{"compound": "Al3N2As", "space_group": "#119", "system": "cell parameters taken from Al3N2P", "method": "LAK", "density of states N(E) averaged over approximately E_F ± 0.2 eV [states/eV per atom]": 0.040}
{"compound": "AlPd2Hf", "space_group": "#194", "method": "r2SCAN meta-GGA", "formation energy [eV per atom]": -0.8}